According to LDA, CsKNaScF6 [Pmmm, #47] (remark: doubtful: the cell and its end members may not have kept one structure) has an alloy formation enthalpy from the P4/mmm parent compounds K2NaScF6 and Cs2NaScF6 of 0.999 meV atom⁻¹.